Calculated properties

According to HSE06 ΔSCF on r²SCAN+rVV10 geometries, a Ru atom (in O3Ru; bonded to 3 O, and to Ge of the surface) of reacted RuO4 (split into O2Ru (on Ge and Si), O (on Si) and O (on Ge and Si)) on Si0.5Ge0.5(100) with OH and H coadsorbed at the Si and Ge sites, respectively, of every dimer, on alternate sides of the row (coverage 0.82 × 10¹⁴ cm⁻²) (remark: not checked against measurements; one random arrangement of the alloy; other products may be lower; less sure, as electrons probably drifted into a level that the hole pulls down; less sure for a transition metal in a compound) has a XPS chemical shift of Ru 3d5/2 vs. Ru bonded to 4 O in RuO4(g) of -9.97 eV.